initially bare Ir(111), after adsorbing 11.8 H per nm², 0.76 nm² cell by r2SCAN+rVV10 -> mean net atomic charge (Bader) after modification, surface Ir with 1 added H neighbors 0.05 e, mean Ir–Ir back-bond length after modification, intact back bonds of surface Ir bonded to 1 added H 2.710 Å